First-principles data

| compound | system | method | remark | passivation energy E_pass with N₂ and H₂ molecules as atom reservoirs, negative for exothermic, at mid-gap EF of amorphous In₂O₃ [eV] | passivation reaction energy (negative if exothermic) from NH₃, releasing H₂, Fermi level at mid-gap of amorphous In₂O₃ [eV] |
|---|---|---|---|---|---|
| O vacancy decorated with NH near the interface of amorphous HfO₂ on amorphous In₂O₃ | at a depth of 2.0 Å in amorphous HfO₂ from interface 1 | hybrid DFT (HSE06) | one site in one model; a lower structure may be missing; the passivant doesn't stay bonded at the defect; includes a wider rearrangement of the stack; not checked against measurements | -0.56 | 0.55 |